DFT results

(0001)-oriented hexagonal La<sub>2</sub>O<sub>3</sub> with a hydroxylated surface carrying 10.0 OH sites per nm², F atom (in F5W; bonded to W, and to La of the surface) of the adsorbed product of the step O-H* + WF6 → O-WF5* + HF, coverage 0.83 per nm² by r2SCAN ΔSCF on r2SCAN+rVV10 geometries (remark: not checked against measurements; one of several forms of this termination; the surface is metastable, as it has a lower form; the product may have lower forms) => initial-state part of the F 1s shift (relative to F bonded to W in gaseous WF6) -4.37 eV